Calculated properties

According to r2SCAN meta-GGA, Pt2Au2ZrO5 [Pmn2_1, No. 31] has a ΔEf of -1.24 eV/atom.